DFT results

B4 zinc oxide, Ag_Zn-S_O, charge 0, spin 1/2, about C3v symmetry, nucleus: Zn with 4 O at 1.95 to 2.01 Å, 2.95 Å from the atom with the most spin, mean of 3 alike by r2SCAN on HSE06 geometries (remark: the isotropic part lacks core polarization) → isotropic part of the zinc-67 hyperfine coupling -3.98 MHz, axial hyperfine parameter b(⁶⁷Zn) (where A∥ = a + 2b) 0.41 MHz